Within DFT-r2SCAN, aluminum incorporated on the lead sublattice in litharge (PbO) (substituted fraction x = 1/16) (remark: doubtful: it includes the strain energy of another functional's geometry) is found to have a substitution energy of -1.66 eV.
the WGeSi (1 0 0) surface in Cmmm, #65 (t_film = 4.7 Å) was studied in DFT-r2SCAN, where its density of states within about 0.2 eV of the Fermi level equals 0.631 states/eV per atom.
The (11-20) surface of CdZn2O3 in P3m1 (8.4 Å film) was studied in DFT-PBE, where its electron affinity equals 4.87 eV.
PbSnSeTe in R3m was studied in DFT-PBEsol, where its lattice constant a equals 4.371 Å, its lattice constant c equals 21.41 Å, its density equals 7.488 g/cm³, its mean distance to the nearest neighbour equals 3.041 Å and its shortest distance between two atoms equals 2.974 Å.
When Zr (α (hcp), P63/mmc) is measured, the mean surface energy is 1.9 J/m². The (0001) surface of α-Zr in P63/mmc (7.7 Å film) was studied in DFT (LDA) (remark: doubtful: it includes the strain energy of another functional's geometry), where its surface energy equals 1.84 J/m².
Ge2STe in Pm was studied in DFT-PBEsol, where its lattice constant a equals 4.161 Å, its lattice constant b equals 3.961 Å, its lattice constant c equals 5.804 Å and its β of the conventional cell equals 93.42 °.
the chalcopyrite CdGeAs2 (1 1 0) surface (t_film = 4.2 Å) was studied in DFT-r2SCAN, where its ionization potential equals 5.54 eV.
Within optB88-vdW, Nb substituting for Zr in ZrN in P63/mmc (1 in 18) is found to have a density of states within about 0.4 eV of the Fermi level of 0.288 states/eV per atom.
the Nb2C (10-10) surface in P-3m1, #164 (t_film = 10.9 Å) was studied in DFT (LDA), where its density of states within about 0.2 eV of the Fermi level equals 0.720 states/eV per atom.
Within PET-OMAD-S (machine-learned potential), Ag4Cu4ZnCd3 in Pmm2, #25 (remark: doubtful: the cell and its end members may not have kept one structure) is found to have an energy of mixing from AgCuCd and AgCuZn in the Imma structure of 1.320 meV/atom.
Within DFT-PBE, gallium incorporated on the germanium sublattice in Sn3Ge2SiN8 in Imm2, #44 (substituted fraction x = 1/4) (remark: doubtful) is found to have a net spin moment of the cell of 0.246 μB and a largest spin moment on one atom of 0.036 μB.
Within DFT-r2SCAN, the hexagonal Ag2O (11-20) surface (t_film = 6.2 Å) is found to have a surface energy of 1.05 J/m².